## rhombohedral ordered Mg₀.₆Hg₀.₄Te (space group R3m, No. 160), external pressure of 2 GPa
DFT-r2SCAN results
frequency of the lowest Γ-point optical mode (negative values denote imaginary frequencies): 15.14 cm⁻¹

## rhombohedral Y₂Pt₃Cu (space group R3̄m, No. 166)
DFT-PBEsol results
density of states within about 0.2 eV of the Fermi energy: 0.517 states/eV per atom
GH: 74.78 GPa
Young's modulus E in the Hill approximation: 194.7 GPa
C11: 293.0 GPa
C12: 108.0 GPa
C13: 96.77 GPa

## tetragonal Nb₅Re (space group P4/mmm, No. 123)
MACE-MPA-0 (machine-learned potential) results
volume per atom: 18 Å³ per atom

## rhombohedral LaAgO₃ (space group R3̄c, No. 167)
DFT-r2SCAN results
calculated density: 7.265 g/cm3
mean distance to the closest neighbouring atom: 2.165 Å
cell length a: 5.878 Å
c: 13.51 Å
Ag-site bond length averaged over the 6 nearest neighbours: 2.111 Å

## TiRuAl2 (space group P-6m2)
DFT-PBEsol results
Debye temperature from elastic constants: 524.6 K

## orthorhombic Sr₂SnTe₃Se (space group Ama2, No. 40)
DFT-PBEsol results
E_f: -1.1 eV atom⁻¹

## rhombohedral Nb₃MoS₈ (space group R3m, No. 160)
rVV10 results
C33: 54.23 GPa
C44: 10.27 GPa
max. Γ phonon freq. (computed cell): 373.6 cm⁻¹
ν (Hill average): 0.272

## rhombohedral Al₆WO₁₂ (space group R3̄, No. 148), external pressure of 6 GPa
DFT (LDA) results
calculated minimum vertical band gap: 3.186 eV

## monoclinic Na₂AcYTe₂S₂ (space group P2/m, No. 10)
DFT-PBEsol results
average ε∞: 6.105
static refractive index n(0) averaged over directions: 2.471

## rhombohedral RaSrSeTe (space group R3m, No. 160), at the lattice parameters of BaSrSeTe
DFT-HSE06 results
calculated minimum vertical band gap: 2.972 eV

## tetragonal ordered MgMnSe₀.₅Te₁.₅ (space group P4̄m2, No. 115), at the lattice parameters of Mg₂Zn₂SeTe₃
DFT-HSE06 results
remark: without LO-TO splitting
ω_max(Γ): 318 cm⁻¹

## tetragonal Li₂PbGeSe₄ (space group I4̄2m, No. 121)
M06-SX results
calculated Eg: 2.7 eV

## trigonal ordered In₀.₅Al₂.₅N₂P (space group P3m1, No. 156), at the lattice parameters of GaAl₅N₄P₂
DFT-PBEsol results
density of states within about 0.4 eV of the Fermi energy: 0.177 states/eV per atom

## orthorhombic ordered CaGe₀.₅Si₀.₅ (space group Amm2, No. 38)
SCAN results
density of states within about 0.2 eV of the Fermi energy: 0.379 states/eV per atom
mean Fermi velocity ⟨vF⟩: 3.741 10⁵ m/s

## tetragonal Pd₄Ni (space group I4/mmm, No. 139), +2% uniaxial strain parallel to [110]
MACE-MPA-0 (machine-learned potential) results
volume per atom: 15 Å³ per atom

## monoclinic Y₄GeO₈ (space group C2/m, No. 12)
DFT-PBEsol results
remark: doubtful
harmonic mean of the directional hole effective masses: 7.560 m_0